low-cristobalite SiO2(101) carrying 4.9 single (Q³) SiOH groups per 100 Å², reaction O-AlMeCl* + N2O → O-AlCl(OMe)* + N2 (oxidant's insertion; following O-H* + AlMe2Cl → O-AlMeCl* + CH4; the grafted Al is bonded to one O and one OH of the surface), slab area 1.63 nm² per cell
functional: transition-state theory on r²SCAN+rVV10
remark: not checked against measurements
log10 of the rate constant (s⁻¹) for reaction from the adsorbed state at 300 °C: -2.2
log10 of the rate constant (s⁻¹) for reaction from the adsorbed state at 400 °C: 0.0

bare GaN(10-10), reaction Al(CH3)3(g) → Al(CH3)2* + CH3* (dissociative adsorption; Al(CH3)2 goes to the N atom and CH3 to the Ga atom) at two top atoms that face each other across a trough (bare Ga and bare N), periodic surface cell, 1.32 nm²
functional: transition-state theory on r²SCAN+rVV10
remark: this method missed its lab check on barriers
log10 of the rate constant in s⁻¹ from the adsorbed state at 700 °C: 11.6
log10 of the rate constant in s⁻¹ from the adsorbed state at 900 °C: 11.7
log10 of the rate constant in s⁻¹ from the adsorbed state at 1100 °C: 11.7

clean Ge(111)-2×2 with adatoms, reaction PH2C(CH3)3(g) → PH2* + C(CH3)3* (dissociative adsorption; PH2 goes to the Ge rest atom and C(CH3)3 to the Ge adatom) at an adatom and the nearest rest atom (bare Ge and bare Ge), 1.66 nm² cell
functional: transition-state theory on rev-vdW-DF2//r²SCAN+rVV10
remark: r2SCAN+rVV10 missed its lab check on barriers
log10 of the rate constant in s⁻¹ from the adsorbed state at 300 °C: 0.9
log10 of the rate constant in s⁻¹ from the adsorbed state at 400 °C: 2.6
log10 of the rate constant in s⁻¹ from the adsorbed state at 500 °C: 3.9

Si0.5Ge0.5(100), with OH on each dimer's Si and H on its Ge, on alternate sides of the row, reaction O-H* + WF6 → O-WF5* + HF (first ligand exchange), periodic surface cell, 1.22 nm²
functional: transition-state theory on HSE06-D3(BJ)//r²SCAN+rVV10
remark: r2SCAN+rVV10 missed its lab check on barriers; one random arrangement of the alloy
log10 of the rate constant in s⁻¹ from the adsorbed state at 300 °C: 8.1
log10 of the rate constant in s⁻¹ from the adsorbed state at 400 °C: 8.8

clean (-111)-oriented slab of monoclinic HfO2, ligand transfer O* + Hacnac → O-H* + acnac* (acnac = 4-iminopent-2-en-2-olate), which hands acnac to a top Hf atom (originally bonded to 6 O), 1.31 nm^2 surface supercell
functional: transition-state theory on rev-vdW-DF2//r²SCAN+rVV10
remark: not checked against measurements; the barrier may be largely the molecule's release from another site
log10 of the rate constant (s⁻¹) from the adsorbed state at 150 °C: 9.3
log10 of the rate constant (s⁻¹) from the adsorbed state at 250 °C: 10.0
log10 of the rate constant (s⁻¹) from the adsorbed state at 350 °C: 10.4

β-Si3N4(0001) (NH2: 6.0 nm⁻², NH: 6.0 nm⁻²), etch step (*N)2(*NH)SiBr + HF(g) → (*N)2(*NH)SiF + HBr(g) (HF replacing Br), supercell cross-section 1.50 nm²
functional: transition-state theory on HSE06-D3(BJ)//r²SCAN+rVV10
remark: r2SCAN+rVV10 missed its lab check on barriers
log10 of the rate constant in s⁻¹ for reaction from the adsorbed state at 25 °C: -15.0
log10 of the rate constant in s⁻¹ for reaction from the adsorbed state at 250 °C: -2.7
log10 of the rate constant in s⁻¹ for reaction from the adsorbed state at 600 °C: 3.8

otherwise clean Si(001)-2×1 under −1.5% in-plane strain, reaction SiH3* → SiH2* + H* (decomposition of an adsorbed fragment; the group's H moves to a surface Si atom that is three or more bonds from its site, and its Si atom bonds to a surface Si atom that is two bonds from its site) at the two atoms of one dimer (Si-SiH3 and Si-H), periodic surface cell, 2.29 nm²
functional: transition-state theory on HSE06-D3(BJ)//r²SCAN+rVV10
remark: r2SCAN+rVV10 missed its lab check on barriers; a bare dimer is flat rather than buckled in some state; a spin crossing wasn't calculated; its electronic state is in doubt
log k (base 10, s⁻¹), 400 °C: 4.8
log k (base 10, s⁻¹), 600 °C: 6.6
log k (base 10, s⁻¹), 800 °C: 7.7
log k (base 10, s⁻¹), 1000 °C: 8.5

hydroxylated (001) surface of anatase TiO2, bearing 4.7 terminal OH groups per square nanometre, reaction (O)2Ti(NMe2)2* + H2O → (O)2Ti(NMe2)(OH)* + HNMe2 (co-reactant's ligand exchange; following O-H* + Ti(NMe2)4 → O-Ti(NMe2)3* + HNMe2 and then O-H* + O-Ti(NMe2)3* → (O)2Ti(NMe2)2* + HNMe2; the grafted Ti is bonded to two O of the surface), periodic surface cell, 1.28 nm²
functional: transition-state theory on RPBE//r²SCAN+rVV10
remark: r2SCAN+rVV10 missed its lab check on barriers; other bonds change too; the starting fragment isn't quite the equation's
log10 of the rate constant in s⁻¹ from the adsorbed state at 100 °C: 1.3
log10 of the rate constant in s⁻¹ from the adsorbed state at 200 °C: 3.6
log10 of the rate constant in s⁻¹ from the adsorbed state at 300 °C: 5.1
log10 of the rate constant in s⁻¹ from the adsorbed state at 400 °C: 6.1